Computed values

formula  case  theory  remark  transition level above valence band of 3C-SiC (0/-1) [eV]
O dangling bond (backed by one Si) near the interface of SiO2 on 3C-SiC(001)  3.6 Å into the amorphous SiO2 from interface 1  HISS  one site in one model; its depth differs with its charge; the same calculation in HSE06 missed its lab check  1.78